{"compound": "gas-phase reaction GeCl3(NMe2) → GeCl2(NMe2) + Cl", "method": "PBE0-D3(BJ)", "interatomic distance from germanium to the chlorine atom of the leaving ligand in the reactant [Å]": 2.145, "total Wiberg-Mayer bond order to the leaving ligand": 0.83, "relaxed force constant of the dissociating bond [N/m]": 238, "net Bader charge on the leaving group in the reactant [e]": -0.54, "ΔE_elec for dissociation into unrelaxed fragments [kJ/mol]": 378}